{"formula": "Li2MnI5", "sg": "Cm", "xc": "r2SCAN+U+rVV10", "sizes of spin moments (with spin-orbit coupling, Mn) [μB]": 4.26}
{"formula": "HgIn2NpCl6", "sg": "R3", "xc": "r2SCAN+rVV10", "sizes of spin moments (with spin-orbit coupling, Np) [μB]": 2.73, "net spin moment (with spin-orbit coupling) [μB per formula unit]": 2.87}
{"formula": "V2Ni5Pt2", "sg": "P-1", "xc": "DFT (r2SCAN)", "sizes of spin moments (with spin-orbit coupling, V) [μB]": 0.27}
{"formula": "KHg2UCl6", "sg": "Fm-3m", "xc": "r2SCAN+U", "sizes of spin moments (with spin-orbit coupling, U) [μB]": 1.02, "net spin moment (with spin-orbit coupling) [μB per formula unit]": 0.93}
{"formula": "AgHfTeO6", "sg": "C2/c", "xc": "DFT (r2SCAN)", "sizes of spin moments (with spin-orbit coupling, Ag) [μB]": 0.47}
{"formula": "Na2MnCrTe4", "sg": "P2/m", "xc": "r2SCAN+rVV10", "sizes of spin moments (with spin-orbit coupling, Mn) [μB]": 4.17, "sizes of spin moments (with spin-orbit coupling, Cr) [μB]": 3.19, "net spin moment (with spin-orbit coupling) [μB per formula unit]": 7.09}
{"formula": "RbPaS2", "sg": "R-3m", "xc": "r2SCAN+rVV10", "sizes of spin moments (with spin-orbit coupling, Pa) [μB]": 1.15}
{"formula": "La6FeBi2", "sg": "P-62m", "xc": "r2SCAN+rVV10", "sizes of spin moments (with spin-orbit coupling, Fe) [μB]": 2.80}
{"formula": "GdCdTiSbO7", "sg": "Imma", "xc": "DFT (r2SCAN)", "sizes of spin moments (with spin-orbit coupling, Gd) [μB]": 6.82}
{"formula": "K2ReS4", "sg": "P2_1/m", "xc": "r2SCAN+rVV10", "sizes of spin moments (with spin-orbit coupling, Re) [μB]": 0.44, "net spin moment (with spin-orbit coupling) [μB per formula unit]": 0.97}
{"formula": "LaNi2Pt", "sg": "R-3m", "xc": "DFT (r2SCAN)", "sizes of spin moments (with spin-orbit coupling, Ni) [μB]": 0.26, "net spin moment (with spin-orbit coupling) [μB per formula unit]": 0.41}
{"formula": "NaNpBr5", "sg": "C2/c", "xc": "r2SCAN+rVV10", "sizes of spin moments (with spin-orbit coupling, Np) [μB]": 2.81}
{"formula": "Ba2ZnTaO6", "sg": "Fm-3m", "xc": "DFT (r2SCAN)", "sizes of spin moments (with spin-orbit coupling, O) [μB]": 0.00, "net spin moment (with spin-orbit coupling) [μB per formula unit]": 0.00}
{"formula": "Al2AmSi2O8", "sg": "P-3c1", "xc": "DFT (r2SCAN)", "sizes of spin moments (with spin-orbit coupling, Am) [μB]": 6.29, "net spin moment (with spin-orbit coupling) [μB per formula unit]": 6.86}
{"formula": "Fe3Co2Ir3", "sg": "Pmmm", "xc": "DFT (r2SCAN)", "sizes of spin moments (with spin-orbit coupling, Co) [μB]": 2.09, "sizes of spin moments (with spin-orbit coupling, Ir) [μB]": 0.80, "net spin moment (with spin-orbit coupling) [μB per formula unit]": 15.71}
{"formula": "UCl2F2", "sg": "C2/m", "xc": "r2SCAN+rVV10", "sizes of spin moments (with spin-orbit coupling, U) [μB]": 1.46, "net spin moment (with spin-orbit coupling) [μB per formula unit]": 1.91}
{"formula": "wolframite-type iron tungstate", "xc": "r2SCAN+U", "sizes of spin moments (with spin-orbit coupling, Fe) [μB]": 3.45}
{"formula": "Rb3Mg2US6", "sg": "C2/m", "xc": "r2SCAN+rVV10", "sizes of spin moments (with spin-orbit coupling, U) [μB]": 1.10, "net spin moment (with spin-orbit coupling) [μB per formula unit]": 0.93}
{"formula": "CoNbTe2", "sg": "P2_1/c", "xc": "r2SCAN+rVV10", "sizes of spin moments (with spin-orbit coupling, Co) [μB]": 1.22}
{"formula": "Co2NiIr2", "sg": "P-1", "xc": "DFT (r2SCAN)", "sizes of spin moments (with spin-orbit coupling, Co) [μB]": 2.03, "sizes of spin moments (with spin-orbit coupling, Ni) [μB]": 0.77, "sizes of spin moments (with spin-orbit coupling, Ir) [μB]": 0.42, "net spin moment (with spin-orbit coupling) [μB per formula unit]": 5.34}
{"formula": "Li2AgPtCl8", "sg": "P-1", "xc": "DFT (r2SCAN)", "sizes of spin moments (with spin-orbit coupling, Ag) [μB]": 0.27}
{"formula": "Ba4CoI2O12", "sg": "R-3m", "xc": "DFT (r2SCAN)", "sizes of spin moments (with spin-orbit coupling, Co) [μB]": 2.56}
{"formula": "Sr2Np2O7", "sg": "P21/m", "xc": "r2SCAN+U", "sizes of spin moments (with spin-orbit coupling, Np) [μB]": 1.58}
{"formula": "TlAm2Cl6", "sg": "P-31m", "xc": "r2SCAN+rVV10", "sizes of spin moments (with spin-orbit coupling, Am) [μB]": 5.98, "net spin moment (with spin-orbit coupling) [μB per formula unit]": 12.70}